First-principles data

According to rVV10, C6H3F3 (C2/c) (at 6 GPa) has a frequency of the lowest Γ-point optical mode (negative values denote imaginary frequencies) of 56.25 cm⁻¹.
At the PET-OMat-S (machine-learned potential) level, Co4Cu5Ni (No. 10) shows a frequency of the lowest Γ-point optical mode (negative values denote imaginary frequencies) of 63.15 cm⁻¹.
At the PET-OMat-S (machine-learned potential) level, Mo8Co (No. 139) shows a frequency of the lowest Γ-point optical mode (negative values denote imaginary frequencies) of 101.3 cm⁻¹.
At the PET-OMat-S (machine-learned potential) level, Ru2CoAl3 (No. 123) shows a frequency of the lowest Γ-point optical mode (negative values denote imaginary frequencies) of 127.4 cm⁻¹.
Measurements on unstrained InF3 (R-3c) find a refractive index of 1.453 (at 589 nm, only one index listed). At the PBEsol level, indium fluoride (InF3) (No. 167) ((0001) plane strained biaxially by +0.75%) shows a frequency of the lowest Γ-point optical mode (negative values denote imaginary frequencies) of 106.9 cm⁻¹, a one-third of the trace of the high-frequency dielectric tensor of 2.331, a static refractive index n(0) averaged over directions of 1.527 and an optical birefringence (extraordinary minus ordinary) of 0.014.
At the PET-OMat-S (machine-learned potential) level, PtNi6Au (No. 123) shows a frequency of the lowest Γ-point optical mode (negative values denote imaginary frequencies) of 93.54 cm⁻¹.
According to MACE-MPA-0 (machine-learned potential), HfNb6P4 (P-6m2) has a frequency of the lowest Γ-point optical mode (negative values denote imaginary frequencies) of 65.88 cm⁻¹.
According to PET-OMAD-S (machine-learned potential), Al2Ga3P4As (R3m) has a frequency of the lowest Γ-point optical mode (negative values denote imaginary frequencies) of 52.28 cm⁻¹.
At the rVV10 level, C28H18N2O2 (No. 14) (3 GPa) shows a frequency of the lowest Γ-point optical mode (negative values denote imaginary frequencies) of 20.06 cm⁻¹.
According to MACE-MPA-0 (machine-learned potential), MnPt4Li3 (No. 47) has a frequency of the lowest Γ-point optical mode (negative values denote imaginary frequencies) of 77.61 cm⁻¹.
At the MACE-MPA-0 (machine-learned potential) level, Rb3CrH6 (No. 225) shows a frequency of the lowest Γ-point optical mode (negative values denote imaginary frequencies) of -162.6 cm⁻¹.
At the MACE-MPA-0 (machine-learned potential) level, Ca3Au2Mg2Sb4 (No. 164) shows a frequency of the lowest Γ-point optical mode (negative values denote imaginary frequencies) of 20.33 cm⁻¹.
At the r2SCAN+D3(BJ) level, C10H10Br4 (No. 14) (6 GPa) shows a frequency of the lowest Γ-point optical mode (negative values denote imaginary frequencies) of 44.16 cm⁻¹.
According to EAM (force field), Ta4Ni3 (No. 191) has a frequency of the lowest Γ-point optical mode (negative values denote imaginary frequencies) of 70.90 cm⁻¹.
According to SevenNet-l3i5 (machine-learned potential), UNi2In (Fm-3m) has a frequency of the lowest Γ-point optical mode (negative values denote imaginary frequencies) of 18.17 cm⁻¹.
According to MACE-MPA-0 (machine-learned potential), Ti5Ni6Cu (Immm) has a frequency of the lowest Γ-point optical mode (negative values denote imaginary frequencies) of -50.49 cm⁻¹.